Calculated properties

trigonal Al2BiO6Sc [P-3m1] by rSCAN => hole mass (harmonic mean over directions) 1.326 m_e
tetragonal Cl2CuLi [P4/mmm] by r2SCAN+rVV10 => hole mass (harmonic mean over directions) 0.940 m_e
orthorhombic ordered InSe0.5S0.5 [Pmn2_1], -1.6% isotropic strain within the (001) plane by PBE => hole mass (harmonic mean over directions) 0.562 m_e, energy relative to the unstrained cell 1.833 meV/atom, mean in-plane stress, positive in tension -0.665 GPa
Sr2MgGe2O7 [P-421m], +1% uniaxial strain along [001] by rSCAN (remark: doubtful) => hole mass (harmonic mean over directions) 6.219 m_e